Calculated properties

When the reaction HfCp(NMe2)3 → Hf(NMe2)3* + C5H5* (HfCp(NMe2)3 = (cyclopentadienyl)tris(dimethylamido)hafnium) on bare C54-TiSi2(001) (1.57 nm² cell) is calculated with r²SCAN+rVV10 (remark: this method missed its lab check on barriers; a higher saddle may lie on the way; the slab has a lower form), the transition-state energy relative to the separated reactants is -1.81 eV.